When Co at the Ga position (Co_Ga) in alpha-GaN is calculated with HSE, the distance from the Co atom to its nearest neighbour, N (charge 0) is 1.94 Å, the displacement of the Co atom from the lattice site (charge 0) is 0.02 Å, the distance from the Co atom to its nearest neighbour, N (charge -1) is 2.01 Å and the displacement of the Co atom from the lattice site (charge -1) is 0.00 Å.
When the gas-phase dissociative electron attachment e⁻ + InMe(OMe) → In(OMe)⁻ + CH3 is calculated with B2GP-PLYP-D3(BJ)//ωB97X-D3(BJ) (remark: not checked against measurements), the thermochemical threshold energy at 0 K is 0.45 eV.
We ran r2SCAN + Landauer transport on the Rh/Rh via interface, fcc (111) on both sides, with 3.6 F atoms/nm² at the interface (from bottom to top, no twist between close-packed directions, aligned leads) (remark: this method missed its lab check on sharp joins of pure metals; an idealized interface; it has moments that may be an artifact) and found that its specific resistance is 0.170 fΩ m², its mean electron reflection probability is 26.9 % and its Landauer conductance per area is 1.587 ×10¹⁵ S/m².
When an O atom (bonded to 2 Ga and 1 Zn; 2.88 Å from the defect) at interstitial H (charge -1; as a hydroxyl; nearest metals Zn at 2.4 Å, Zn at 2.5 Å, Zn at 2.6 Å, In at 2.8 Å and Zn at 3.1 Å) in amorphous multicomponent oxide with In, Ga and Zn cations in a mole ratio of 1:1:2 is calculated with r²SCAN (remark: such values missed their lab check; a learned potential made the glass; it may ionize in a larger cell; metals trap two of the electrons, and in HSE06 such forms are almost never as stable as charge +1), the quadrupole coupling C_Q of ¹⁷O is 4.49 MHz and the field-gradient asymmetry η is 0.58.
We ran HSE on a F–C defect pair (F_O–C_O) in o-HfO₂ (Pca2₁, #29) (minimum-energy configuration at every charge state) (remark: not checked against measurements) and found that its relaxation volume (charge -3, Fermi level at the valence band top) is 12.6 Å³ and its relaxation volume (charge -3, Fermi level at the conduction band bottom) is 8.4 Å³.
When N on O's site in MgAl2O4 spinel (Fd-3m) is calculated with HSE (remark: not checked against measurements), the lowest stable charge is -1 e.
When interstitial Ti in B-Ta2O5 (C2/c) is calculated with HSE (remark: a lower state may be missing; a charge may not be stable; a further charge may be stable; this method missed its lab check), the lowest stable charge is 0.00 e.
We ran HSE06 on r2SCAN+rVV10 geometries on a 5-layer MoS₂ slab with the stacking sequence AbA-BaB-AbA-BaB-AbA (anion positions in capital letters, lowest atomic plane first) (remark: not checked against measurements) and found that its valence band maximum relative to the vacuum above (at Γ) is -5.774 eV, its share of the valence band maximum on layer 1 from the bottom is 6 %, its share of the valence band maximum on layer 2 from the bottom is 26 %, its share of the valence band maximum on layer 3 from the bottom is 38 %, its share of the valence band maximum on layer 4 from the bottom is 26 % and its share of the valence band maximum on layer 5 from the bottom is 6 %.